Simulation summary

Task: estimate the TASK result for a V_O–H pair near the amorphous Al2O3/β-Ga2O3(-201) heterointerface (0.7 Å into the amorphous Al2O3 from interface 2) (remark: one site in one model; shallow levels aren't counted; the passivant doesn't stay bonded at the defect; its depth differs with its charge).
Answer: equilibrium charge state for EF at EV of β-Ga2O3 3 e and favoured charge state q at EF = E_CBM of β-Ga2O3 1 e